At the r²SCAN molecular dynamics level, the recoil ejection of HF from the surface of rearranged form of amorphous HfO2 with F, then modified (added HF: 5.0 per nm²) (single trajectory, recoil energy 1.587 eV, whole HF group kicked along the outward surface normal, 1 F–Hf bond to the surface, group's F atom 2.49 Å below the topmost atom, 1.19 nm² cell, 0 K) (remark: may be off, as the trajectory didn't conserve energy well; a learned potential made the glass) shows a magnetization integrated over the atomic spheres of the HF at 13.3 fs of 0.00 μ_B, a magnetization integrated over the atomic spheres of the HF at 28.3 fs of 0.00 μ_B, a magnetization integrated over the atomic spheres of the HF at 46.3 fs of 0.00 μ_B, a magnetization integrated over the atomic spheres of the HF at 64.3 fs of 0.00 μ_B, a magnetization integrated over the atomic spheres of the HF at 85.3 fs of 0.00 μ_B and a magnetization integrated over the atomic spheres of the HF at 109.3 fs of 0.00 μ_B.